Calculated properties

film of Cu3Au(111) on HfO2(001) (baddeleyite type) by r²SCAN+rVV10 with HSE06 band edges => electron barrier 1.89 eV
monolayer MoTeS stacked on monolayer MoSi2N4 by r²SCAN+rVV10 with HSE06 band edges (remark: this method failed a lab check: barrier for holes) => hole barrier from the lower sheet into the upper 0.249 eV
MgTe(10-10) (P63mc) with an AlSb(111)B (F-43m) overlayer by r²SCAN+rVV10 => work of separation 0.76 J/m², shortest distance across 2.68 Å, interface dipole 0.07 eV
F-43m InP(110) on Pnma LaYO3(100) by r²SCAN+rVV10 with HSE06 band edges => valence offset (film less substrate) 2.07 eV, conduction offset (film less substrate) -2.90 eV
Fm-3m ScB12(111) on Fm-3m Au(111) by r²SCAN+rVV10 => work of separation 2.81 J/m², shortest distance across 2.17 Å, contact potential -0.04 eV
Na3OCl(110) (Pm-3m) with a HfO2(110) (Fm-3m) overlayer by r²SCAN+rVV10 => work of separation 1.89 J/m², shortest distance across 2.06 Å, interface dipole 3.71 eV
interface of ZnS0.5625Se0.0625Te0.375 with Zn0.5Mg0.5S0.4375Se0.5625 grown on GaAs(001) by HSE06 + SOC => electron barrier from the first layer into the second -0.029 eV, hole barrier from the first layer into the second 1.053 eV, computed first layer's gap 2.158 eV, computed second layer's gap 3.182 eV
CoPt(101) (P4/mmm) with a TiSe2(0001) (P-3m1) overlayer by r²SCAN+rVV10 => work of separation 1.21 J/m², shortest distance across 2.47 Å, contact potential 0.32 eV